Calculated properties

Calculations on NaZnAl<sub>2</sub>N<sub>3</sub> (Pnnm) with r2SCAN yield a ρ<sub>calc</sub> of 3.78 g/cm^3, an energy relative to competing phases of 41 meV per atom and a cohesion energy of 4.39 eV/atom.
With r2SCAN, we obtain for Re<sub>9</sub>Ge (Amm2) a ρ<sub>calc</sub> of 19.87 g/cm^3, an energy relative to competing phases of 47 meV per atom, a cohesion energy of 7.13 eV/atom and a DOS at the Fermi level of 0.54 per eV per atom.
Calculations on Cu<sub>3</sub>VO<sub>6</sub> (P-1) with r2SCAN yield a ρ<sub>calc</sub> of 5.21 g/cm^3, an energy relative to competing phases of 63 meV per atom and a cohesion energy of 4.63 eV/atom.
With PBEsol, we obtain for ZrMoGa<sub>3</sub> (C2/m) a ρ<sub>calc</sub> of 8.13 g/cm^3 and a DOS at the Fermi level of 0.40 per eV per atom.